Computed values

Formula; System; Theory; Remark; Quadrupole coupling C_Q of ¹⁷O [MHz]
amorphous InGaZnO4 (cooled at 3 K/ps); "O atom (bonded to 1 In, 1 Ga and 2 Zn; 3.95 Å from the defect) at an O vacancy (charge +2; the missing O was bonded to 2 In, 1 Ga and 1 Zn; nearest metals Zn at 2.0 Å, In at 2.4 Å, Ga at 2.6 Å, In at 2.8 Å and Zn at 3.2 Å)"; LAK on r2SCAN geometries; "such values missed their lab check; a learned potential made the glass"; -2.54